Computed values

transition-state theory on r2SCAN+rVV10 (no better than guessing on published processes) run on clean (111) surface of copper in comparison with amorphous InGaZnO4 bearing 6.9 OH per square nanometer, initial uptake of HfCl4 after the inhibitor (dimethylamino)trimethylsilane (100 Pa; a layer with a one-molecule gap in each cell wherever it stays), precursor supplied at 10 Pa (remark: this method missed its lab check on sticking probabilities; first steps on ideal surfaces, not a film's selectivity; one patch of a glass that a learned potential made; the limits are for a further step that takes 1 s or no time; the slab has a lower form; this approach missed its lab check on selectivity; uptake on InGaZnO4 is rough) finished: lower limit of log10 of the uptake rate on Cu(111) over that on InGaZnO4 (150 °C) = -2.3, lower limit of log10 of the uptake rate on Cu(111) over that on InGaZnO4 (250 °C) = -4.1, lower limit of log10 of the uptake rate on Cu(111) over that on InGaZnO4 (350 °C) = -4.4, upper limit of log10 of the uptake rate on Cu(111) over that on InGaZnO4 (150 °C) = 0.8, upper limit of log10 of the uptake rate on Cu(111) over that on InGaZnO4 (250 °C) = 1.4, upper limit of log10 of the uptake rate on Cu(111) over that on InGaZnO4 (350 °C) = 2.7